[ωB97M-V/C-PCM//B3LYP-D4] the aqueous cleavage of the Si-N bond of Si(NHSiH3)2F-NHSiH3 (a cluster model of silicon nitride) by water, 3 further explicit waters, in pure water, associative path (remark: this method missed its lab check; the change with temperature is unreliable; ωB97M-V's Si-N barriers are far below those from measured etch rates): base-10 logarithm of the per-bond Eyring rate (s⁻¹) in neat water at 80 °C = 0.0, base-10 logarithm of the per-bond Eyring rate (s⁻¹) in neat water at 160 °C = 0.6
[r²SCAN-D4/SMD//B3LYP-D4] oxidation of the Ga–P bond in the GaP cluster model Ga(OH)2(H2O)-PH2 by Cl2 in aqueous solution, 3 more waters included explicitly, 1 mol dm⁻³ etchant, oxidation proceeds stepwise (remark: this method missed its lab check; the change with temperature is unreliable; rough, as its top isn't a saddle; the metal has fewer neighbors than in many solids, so may react far more easily than its film; the metal may hold too few waters; ωB97M-V's barriers on metals are below measured ones): base-10 logarithm of the per-bond Eyring rate in s⁻¹ at 80 °C and an etchant concentration of 1 mol L⁻¹ = 9.6
[LC-ωPBE-D3(BJ)/SMD//B3LYP-D4] H3PO4-assisted Si-O hydrolysis step in aqueous etching of SiO2 (modeled by the Si(OSiH3)2(OCH3)-OSiH3 cluster), associative pathway, 3 additional explicit waters, etchant concentration 1 mol/L (remark: this method missed its lab check; the change with temperature is unreliable): base-10 logarithm of the per-bond Eyring rate in s⁻¹ at 80 °C and an etchant concentration of 1 mol L⁻¹ = -3.7, base-10 logarithm of the per-bond Eyring rate in s⁻¹ at 160 °C and an etchant concentration of 1 mol L⁻¹ = -2.8
[PBE0-D3(BJ)/SMD//B3LYP-D4] aqueous Si-Ge oxidation by CH3CO3H (SiGe cluster model: SiF3-GeH3), 3 more waters included explicitly, 1 mol dm⁻³ etchant, oxidation proceeds stepwise (remark: this method missed its lab check; the change with temperature is unreliable; ωB97M-V's barriers for Ge and SiGe are far above those from measured etch rates): base-10 logarithm of the per-bond Eyring rate in s⁻¹ at 80 °C and an etchant concentration of 1 mol L⁻¹ = 6.0
[ωB97M-V/C-PCM//B3LYP-D4] the aqueous cleavage of the Si-H bond of Si(SiH3)(NH2)(OH)-H (a cluster model of silicon with nitrogen) by F⁻, 3 further explicit waters, etchant at 1 mol/L, associative path (remark: this method missed its lab check; the change with temperature is unreliable): base-10 logarithm of the per-bond Eyring rate in s⁻¹ at 80 °C and an etchant concentration of 1 mol L⁻¹ = 1.3
[r²SCAN-D4/SMD//B3LYP-D4] aqueous cleavage of the Si-O bond of Si(OH)-O at a corner of the cage Si4O6, whose other corners bear H (a cluster model of SiO2) by HF2⁻, associative pathway, 3 additional explicit waters, etchant concentration 1 mol/L (remark: this method missed its lab check; the change with temperature is unreliable): base-10 logarithm of the per-bond Eyring rate in s⁻¹ at 80 °C and an etchant concentration of 1 mol L⁻¹ = 7.5
[ωB97M-V/C-PCM//B3LYP-D4] reaction in water of the H2PO4⁻ anion with the silicon nitride model compound Si(NH2)2F-NHSiH3 to break the Si–N bond, associative pathway, 3 additional explicit waters, etchant concentration 1 mol/L (remark: this method missed its lab check; the change with temperature is unreliable; probably overstates the barrier, as another protonated group would leave first; rough, as its top isn't a saddle; ωB97M-V's Si-N barriers are far below those from measured etch rates): base-10 logarithm of the per-bond Eyring rate in s⁻¹ at 80 °C and an etchant concentration of 1 mol L⁻¹ = 4.6, base-10 logarithm of the per-bond Eyring rate in s⁻¹ at 160 °C and an etchant concentration of 1 mol L⁻¹ = 6.3
[LC-ωPBE-D3(BJ)/SMD//B3LYP-D4] aqueous-phase Si–H hydrolysis by H2O in the SiH(SiH3)2-H cluster model of Si, 1 further explicit water, in pure water, direct path with no adduct (remark: this method missed its lab check; the change with temperature is unreliable): base-10 logarithm of the per-bond Eyring rate (s⁻¹) in neat water at 80 °C = -13.2, base-10 logarithm of the per-bond Eyring rate (s⁻¹) in neat water at 160 °C = -9.8
[PBE0-D3(BJ)/SMD//B3LYP-D4] H2SO4-aided reaction of Si(OH)3-N(SiH3)2 (SiN cluster model) with liquid water to break the Si-N bond, associative route in 1 M pre-associated etchant with 3 extra explicit solvent waters (remark: this method missed its lab check; the change with temperature is unreliable; ωB97M-V's Si-N barriers are far below those from measured etch rates): log10 k (Eyring, per bond, k in s⁻¹, 80 °C, 1 M preassociated etchant) = 3.1, log10 k (Eyring, per bond, k in s⁻¹, 160 °C, 1 M preassociated etchant) = 3.1
[ωB97M-V/C-PCM//B3LYP-D4] H3PO4 attack on a GeCl3-OGeH3 cluster representing GeO2 with Ge–O bond rupture in aqueous medium, associative pathway, 3 additional explicit waters, etchant concentration 1 mol/L (remark: this method missed its lab check; the change with temperature is unreliable): base-10 logarithm of the per-bond Eyring rate in s⁻¹ at 80 °C and an etchant concentration of 1 mol L⁻¹ = 2.7, base-10 logarithm of the per-bond Eyring rate in s⁻¹ at 160 °C and an etchant concentration of 1 mol L⁻¹ = 2.5
[PBE0-D3(BJ)/SMD//B3LYP-D4] aqueous Sc(OH)F(H2O)-OSc(OH)2(H2O) + HF + H3O⁺ reaction (Sc–O cleavage, Sc2O3 cluster model), pathway with the new ligand coordinating to the metal first, 3 additional explicit waters, preformed etchant complex at 1 mol/L (remark: this method missed its lab check; the change with temperature is unreliable; the metal has fewer neighbors than in many solids, so may react far more easily than its film; the metal may hold too few waters; ωB97M-V's barriers on metals are below measured ones; forms with a further bridge, which can be much lower, were left out): log10 k (Eyring, per bond, k in s⁻¹, 80 °C, 1 M preassociated etchant) = 6.6
[ωB97M-V/C-PCM//B3LYP-D4] Si–Si bond cleavage in the silicon cluster model SiH3-SiH3 by HF in water, associative pathway, 3 additional explicit waters, etchant concentration 1 mol/L (remark: this method missed its lab check; the change with temperature is unreliable): base-10 logarithm of the per-bond Eyring rate in s⁻¹ at 80 °C and an etchant concentration of 1 mol L⁻¹ = -6.1
[r²SCAN-D4/SMD//B3LYP-D4] aqueous cleavage of the Si-O bond of Si(OH)3-OB(OH)3⁻ (a cluster model of borosilicate glass) by water (helped by H3PO4), associative pathway, 3 additional explicit waters, etchant concentration 1 mol/L (remark: this method missed its lab check; the change with temperature is unreliable): base-10 logarithm of the per-bond Eyring rate in s⁻¹ at 80 °C and an etchant concentration of 1 mol L⁻¹ = 2.0, base-10 logarithm of the per-bond Eyring rate in s⁻¹ at 160 °C and an etchant concentration of 1 mol L⁻¹ = 3.9
[r²SCAN-D4/SMD//B3LYP-D4] aqueous cleavage of the Si-Sb bond of SiH2(OH)-SbH2 (a cluster model of antimony-doped silicon) by OH⁻, associative pathway, 3 additional explicit waters, etchant concentration 1 mol/L (remark: this method missed its lab check; the change with temperature is unreliable): base-10 logarithm of the per-bond Eyring rate in s⁻¹ at 80 °C and an etchant concentration of 1 mol L⁻¹ = 4.7
[PBE0-D3(BJ)/SMD//B3LYP-D4] aqueous cleavage of the Si-H bond of Si-H at a corner of a ten-atom cage cut from silicon and capped with H, as on a (111) face (a cluster model of silicon) by HF, direct mechanism with no adduct intermediate, 3 additional explicit waters, etchant concentration 1 mol/L (remark: this method missed its lab check; the change with temperature is unreliable): base-10 logarithm of the per-bond Eyring rate in s⁻¹ at 80 °C and an etchant concentration of 1 mol L⁻¹ = -6.1
[PBE0-D3(BJ)/SMD//B3LYP-D4] breaking of the Si-O bond in a cluster model of SiO2, Si(OH)3-OSiH3, on reaction with F⁻ in the aqueous phase, 1 further explicit water, etchant at 1 mol/L, associative path (remark: this method missed its lab check; the change with temperature is unreliable; with so few waters the separated reactants lie too high, so the etchant seems too reactive): base-10 logarithm of the per-bond Eyring rate in s⁻¹ at 80 °C and an etchant concentration of 1 mol L⁻¹ = 6.3
[PBE0-D3(BJ)/SMD//B3LYP-D4] Si-O bond breaking by OH⁻(aq) in SiO2 modeled as a Si(OH)3-OSiH3 cluster, associative pathway, 2 additional explicit waters, etchant concentration 1 mol/L (remark: this method missed its lab check; the change with temperature is unreliable): base-10 logarithm of the per-bond Eyring rate in s⁻¹ at 80 °C and an etchant concentration of 1 mol L⁻¹ = 4.3
[ωB97M-V/C-PCM//B3LYP-D4] aqueous Zr–N bond scission via acid hydrolysis with H3O⁺ in a Zr(OH)3-NHZr(OH)3 cluster representing the oxidized surface of zirconium nitride, 3 additional explicit water molecules, 1 M etchant, hydrolysis (remark: this method missed its lab check; the change with temperature is unreliable; rough, as its top isn't a saddle; the metal has fewer neighbors than in many solids, so may react far more easily than its film; the metal may hold too few waters; ωB97M-V's barriers on metals are below measured ones; forms with a further bridge, which can be much lower, were left out): base-10 logarithm of the per-bond Eyring rate in s⁻¹ at 80 °C and an etchant concentration of 1 mol L⁻¹ = 3.5, base-10 logarithm of the per-bond Eyring rate in s⁻¹ at 160 °C and an etchant concentration of 1 mol L⁻¹ = 5.3
[ωB97M-V/C-PCM//B3LYP-D4] wet-etch step in which aqueous HF2⁻ and NH4⁺ together break the Si-O bond of the SiO2 model Si(OH)F2-OSi(OH)3, associative route in 1 M pre-associated etchant with 3 extra explicit solvent waters (remark: this method missed its lab check; the change with temperature is unreliable): log10 k (Eyring, per bond, k in s⁻¹, 80 °C, 1 M preassociated etchant) = 6.6
[LC-ωPBE-D3(BJ)/SMD//B3LYP-D4] H2SO4-aided reaction of Si(NH2)3-NHSiH3 (SiN cluster model) with liquid water to break the Si-N bond, associative route in 1 M pre-associated etchant with 3 extra explicit solvent waters (remark: this method missed its lab check; the change with temperature is unreliable; probably overstates the barrier, as another protonated group would leave first; another path, with a much lower barrier, may be taken instead; ωB97M-V's Si-N barriers are far below those from measured etch rates): log10 k (Eyring, per bond, k in s⁻¹, 80 °C, 1 M preassociated etchant) = 6.8, log10 k (Eyring, per bond, k in s⁻¹, 160 °C, 1 M preassociated etchant) = 7.9
[LC-ωPBE-D3(BJ)/SMD//B3LYP-D4] Si-O bond breaking by OH⁻(aq) in SiO2 modeled as a Si(OSiH3)2Cl-OSiH3 cluster, associative pathway, 3 additional explicit waters, etchant concentration 1 mol/L (remark: this method missed its lab check; the change with temperature is unreliable): base-10 logarithm of the per-bond Eyring rate in s⁻¹ at 80 °C and an etchant concentration of 1 mol L⁻¹ = 1.4
[PBE0-D3(BJ)/SMD//B3LYP-D4] aqueous-phase Si–H scission by HF2⁻ in the SiH(SiH3)2-H cluster model of Si, no further explicit waters, etchant at 1 mol/L, associative path (remark: this method missed its lab check; the change with temperature is unreliable; with so few waters the separated reactants lie too high, so the etchant seems too reactive): base-10 logarithm of the per-bond Eyring rate in s⁻¹ at 80 °C and an etchant concentration of 1 mol L⁻¹ = -0.4
[ωB97M-V/C-PCM//B3LYP-D4] the aqueous cleavage of the Si-Si bond of SiH(OH)2-SiH3 (a cluster model of silicon) by F⁻, 3 further explicit waters, etchant at 1 mol/L, associative path (remark: this method missed its lab check; the change with temperature is unreliable): base-10 logarithm of the per-bond Eyring rate in s⁻¹ at 80 °C and an etchant concentration of 1 mol L⁻¹ = 6.6
[PBE0-D3(BJ)/SMD//B3LYP-D4] water-induced Ge–Ge bond scission in the GeF3-GeH3 cluster model of germanium in aqueous solution, 3 additional explicit water molecules, pure water, associative mechanism (remark: this method missed its lab check; the change with temperature is unreliable; ωB97M-V's barriers for Ge and SiGe are far above those from measured etch rates): base-10 logarithm of the per-bond Eyring rate (s⁻¹) in neat water at 80 °C = -16.3, base-10 logarithm of the per-bond Eyring rate (s⁻¹) in neat water at 160 °C = -12.6